Crystal & Symmetry & Theory & Result \\
\hline
triclinic Be₃Ga₈GeSi₂B₂As₁₆ & P1 & G0W0 with spin-orbit coupling & calculated band gap 1.47 eV \\
cubic Hg₇CdGa₁₆O₃₂ & P4̄3m & r2SCAN+rVV10 & shear modulus 50 GPa; Young's modulus 137 GPa \\
SrS(100)/BaHfN₂(001), coincidence cell 2 & - & r2SCAN+rVV10 with HSE06 band edges & valence offset (film less substrate) -2.06 eV; conduction offset (film less substrate) -0.786 eV \\
BeAl₂O₄(100)/La₂Si₂O₇(001) & - & r2SCAN+rVV10 with HSE06 band edges & valence offset (film less substrate) 0.686 eV; conduction offset (film less substrate) 2.14 eV \\